Calculations on one HCl molecule in hydrogenated amorphous silicon carbonitride (a-SiCN:H, 39 at.% H, Si36N22C28H54 cell) (at one cell's bottleneck, centred 0.98 Å from the nearest atom of the undisturbed glass, closest contact H to H 2.05 Å) with r2SCAN+rVV10 (remark: not checked against measurements; the glass is a bond-switching model; for the intact gas, which may also react with the glass; the gas reacts beyond the saddle) yield an activation energy of permeability (peak of the lowest-barrier path across the glass, gas-phase reference) of 1.69 eV, an activation energy for diffusion, from the most stable site to the top of the easiest path through the glass of 2.16 eV and a ΔZPE (permeation barrier) of 0.05 eV.
Calculations on a single W adatom at a close-packed step of Mo(110) with RPBE yield an E(step foot) − E(terrace) of -0.552 eV.